The neutral point defect V_Ni (site 2 of 2) in CuGeNi₆ (P6̄m2, no. 187) (24-atom cell, from the pure elements) was studied in N12 (remark: doubtful: it includes the strain energy of another functional's geometry), where its E_form equals 1.38 eV.
Ru8SiGe7 (R3) was studied in DFT-HSE06, where its volume per atom equals 13.9 Å3/atom.
Within PBEsol+DMFT, Hf5ZrFeAs2 (Amm2) is found to have a largest long-lived d-shell local moment in the paramagnetic state of 0.297 Bohr magnetons, a largest instantaneous d-shell moment m_inst of 1.755 Bohr magnetons and a ratio of the quasiparticle effective mass to the band mass of 1.095.
Within DFT-HSE06, HfO₈SiTi₂ (Imm2, no. 44) is found to have a ΔEf of -3.10 eV per atom.